First-principles data

DFT (PBEsol) run on trigonal SiSn (P3m1) finished: calculated minimum vertical band gap = 0.325 eV
AM05 run on AlBAs2 (R3m) finished: calculated minimum vertical band gap = 0.565 eV